Within PBEsol, the neutral Mn(Ag) defect in Mn2Pd9Ag in P4/mmm, #123 (48 atoms per supercell) is found to have an average DOS within approximately ±0.4 eV of the Fermi level of 1.011 states/eV per atom, a spin polarization around the Fermi energy of 6.56 %, a total spin moment per cell of 42.51 μ_B and a maximum local spin moment of 3.979 μ_B.

Within PET-OMAD-S (machine-learned potential), the neutral N(i) defect in Ti5Si in R32, #155 (supercell size: 24 atoms, chemical potential limit: Ti-rich) is found to have a formation enthalpy of -2.57 eV.